When the ligand transfer F* + Ga(CH3)3 → CH3* + GaF(CH3)2, which hands CH3 to a top La atom (originally bonded to 9 F) on (0001) LaF₃ (1.33 nm² surface cell) is calculated with transition-state theory on rev-vdW-DF2//r²SCAN+rVV10 (remark: r2SCAN+rVV10 missed its lab check on barriers; a higher saddle may lie on the way; a lower path may exist; the products lie above the transition state), the log10 of the rate in s⁻¹ at which a free site reacts over the barrier with the gas at 1 Torr, 150 °C is -12.2, the log10 of the rate in s⁻¹ at which a free site reacts over the barrier with the gas at 1 Torr, 250 °C is -10.0, the log10 of the rate in s⁻¹ at which a free site reacts over the barrier with the gas at 1 Torr, 350 °C is -8.5, the log10 of the unimolecular rate constant in s⁻¹ at 150 °C, adsorbed state to transition state is -7.7, the log10 of the unimolecular rate constant in s⁻¹ at 250 °C, adsorbed state to transition state is -3.9 and the log10 of the unimolecular rate constant in s⁻¹ at 350 °C, adsorbed state to transition state is -1.4. We ran PBEsol ΔSCF on r²SCAN+rVV10 geometries on a Zr atom (bonded to 4 N, and to F of the surface) of intact adsorbed Zr(NMe2)4 on Si(100)-(2×1), with one F on each dimer atom (coverage 0.85 per nm²) (remark: not checked against measurements; at best metastable, as a reacted form is lower; less sure for a transition metal in a compound) and found that its Zr 3d5/2 CLS relative to Zr bonded to 4 N in gaseous TDMAZ is 1.18 eV. We ran r2SCAN on Na at the Σ5 (310)[001] symmetric tilt grain boundary in bcc Mo (substituting on the most open Mo site, one solute atom per 0.78 nm²) (remark: this method missed its lab check) and found that its ΔE_seg (bulk Mo substitutional reference, negative = exothermic segregation) is -0.68 eV. We ran r2SCAN on Al/Nb-codoped HfO₂ in the antipolar Pbca phase, 6.25 cation% Al and 6.25 cation% Nb (coherent with the (001) plane of the polar phase at -2% biaxial strain, in its own most stable orientation, one SQS supercell (Hf₂₈Al₂Nb₂O₆₄)) (remark: not checked against measurements) and found that its minimum pseudocubic lattice parameter is 4.891 Å, its second-longest pseudocubic lattice parameter is 5.152 Å and its longest cell edge in the pseudocubic setting is 5.200 Å. We ran DD-PBE0 on HSE06 geometries on Ge at the Al position next to Zr at the Al position in sapphire (aluminum oxide) (charge -1, spin 1/2, about C3 symmetry, nucleus: Zr with 6 O at 2.01 to 2.18 Å, part of the defect, 2.68 Å from the atom with the most spin) and found that its quadrupolar coupling constant of ⁹¹Zr is -10.7 MHz and its net unpaired spin inside the atomic Voronoi polyhedron is 0.188 electrons. When Fe at the Al position in aluminum nitride (charge 0, spin 5/2, about C3v symmetry, nucleus: Al with 4 N at 1.89 to 1.90 Å, 4.97 Å from the atom with the most spin) is calculated with DD-PBE0 on HSE06 geometries, the aluminum-27 nuclear quadrupole coupling eQV_zz/h is 1.90 MHz and the net unpaired spin inside the atomic Voronoi polyhedron is 0.001 electrons. When a Zn atom (bonded to 4 O and 1 H; to 5 O without the defect; 1.92 Å from the defect) at an O vacancy holding one H (charge +1; as H on metal; the missing O was bonded to 2 Ga and 1 Zn; nearest metals Ga at 1.7 Å, Zn at 2.0 Å, Ga at 2.5 Å, Zn at 2.9 Å and Ga at 3.1 Å) in amorphous gallium zinc oxide with an atomic Ga:Zn ratio of 2:1 is calculated with HSE06 on r²SCAN geometries (remark: such values missed their lab check; a learned potential made the glass; includes a lasting rearrangement of the glass), the ⁶⁷Zn quadrupolar coupling constant C_Q is 22.1 MHz. We ran RPBE//rev-vdW-DF2 on cyclo[CCH(O)CH2CH2CCHCH2CH2] adsorbed on Rh(100) (remark: the same calculation in rev-vdW-DF2 missed its lab check; some starts fell apart, so it may be short-lived) and found that its E_f [H₂O(g)/CH₄(g)/H₂(g) reference] is 10.11 eV.